Formula & Symmetry & System & Theory & Remark & Highest phonon wavenumber at q = 0 (without LO–TO splitting) [cm^-1] \\
\hline
Mg$_2$Cd$_3$S$_3$Se$_2$ & R3m & -1.5% equibiaxial strain in (0001) & PET-MAD-S 1.6+D3(BJ) (machine-learned potential) & without LO-TO splitting & 381 \\